Computed values

Formula	Symmetry	System	Method	Remark	Surface energy per unit area [J m⁻²]
AgSb2S3Cl	P2_1/m, no. 11	(0 0 1)-oriented surface	r2SCAN meta-GGA	-	0.2
Na2MgBr4	Cmmm, no. 65	(0 0 1)-oriented surface	r2SCAN+rVV10	-	0.3
FeCd11As24	C222, no. 21	(0 2 1)-oriented surface	r2SCAN+rVV10	may be polar	0.8
α-Ta3P	-	(1 1 0)-oriented surface	r2SCAN meta-GGA	-	2.2
LiCuGa2S4	I-4	(101) surface	r2SCAN+rVV10	-	0.7
Ra8In8O19	Cm, no. 8	(0 1 0)-oriented surface	r2SCAN meta-GGA	perhaps lowered by a distortion	1.0
SrPdAl6	P4/mmm, no. 123	(1 0 0)-oriented surface	r2SCAN meta-GGA	-	1.1
Hf3TaAl2C2	P3m1	(10-10) surface	r2SCAN meta-GGA	-	2.0
Ru2MoAl	Fm-3m, no. 225	(1 1 0)-oriented surface	r2SCAN meta-GGA	-	2.2
ordered AgIn0.0625Ga0.9375Se1.5S0.5	P1, no. 1	(1 1 2)-oriented surface	r2SCAN meta-GGA	-	0.5
copper zinc tin sulphide (Cu2ZnSnS4)	I-4, no. 82	(1 1 2)-oriented surface	r2SCAN meta-GGA	may be polar	0.5
Zn4O3S	I-42m, no. 121	(1 0 2)-oriented surface	r2SCAN+rVV10	-	1.0
ordered Ir2In0.9375Al0.0625B2	C2/m, no. 12	(1 1 0)-oriented surface	r2SCAN meta-GGA	-	1.3
fluorite-type strontium dichloride	Fm-3m, no. 225	(3 3 1)-oriented surface	r2SCAN+rVV10	-	0.4
AgHg2BSe4	I-42m	(001) surface	r2SCAN+rVV10	may be polar	1.2
BeCdSn2P4	I-4, no. 82	(1 2 1)-oriented surface	r2SCAN meta-GGA	-	0.8